Computed values

Q: What does r2SCAN + transition-state theory with r2SCAN vibrations give for hexagonal Pd2Si (space group P-62m, #189) (0.2 at.% excess Si) (remark: this method missed its lab check on diffusion in compounds; the vibrations may not be converged with the k-points; the crystal distorts easily, so it may depend on the cell; may be far off, as the crystal is nearly unstable; a lower path may exist)?
A: The log10 of the mass-transport (non-tracer) diffusion coefficient of Pd along the c axis in cm²/s at 100 °C is -22.2, the log10 of the mass-transport (non-tracer) diffusion coefficient of Pd along the c axis in cm²/s at 300 °C is -15.5, the log10 of the mass-transport (non-tracer) diffusion coefficient of Pd along the c axis in cm²/s at 400 °C is -13.6 and the pre-exponential factor of the net-transport (non-tracer) diffusion coefficient of Pd along the c axis is 0.001 cm²/s.